Simulation summary

r²SCAN gives TlSc₄S₃ [P6₃/mmc, No. 194] a G-modulus of 51 GPa and a Young modulus of 129 GPa. the RPA on the bulk modulus (on r2SCAN's orbitals) gives Ba4Hf3O10 [I4/mmm] a RPA bulk modulus of 147.6 GPa. r²SCAN predicts that ZrRh₃Ge₂ [P6₃/mmc, No. 194] has a bulk modulus K of 202 GPa. r²SCAN gives PbMg₂Cl₆ [P3̄1m, No. 162] a bulk modulus K of 39 GPa. diffusion Monte Carlo on cohesion (with LDA's fixed nodes) gives lithium calcium borate (LiCaBO₃) [Pbca, No. 61] a DMC atomization energy per atom of 5.857 eV per atom. r²SCAN gives α-diplatinum silicide a G-modulus of 76 GPa and a Young modulus of 205 GPa. r²SCAN predicts that TbNiSi [Pnma, No. 62] has a volume per atom of 17.0 Å³/atom. PBEsol+DMFT at 600 K with a fixed double counting, paramagnetic predicts that MnNi₃Ge₂ [P2₁/m, No. 11] (double counting: fixed, bands: pbesol, kelvin: 600) has a band gap of the paramagnetic state from DMFT of 0.0 eV, a maximum single-axis long-lived local moment of the paramagnetic phase from DMFT of 3.14 Bohr magnetons and a highest DMFT-calculated instantaneous local moment along the quantization axis of 3.38 Bohr magnetons.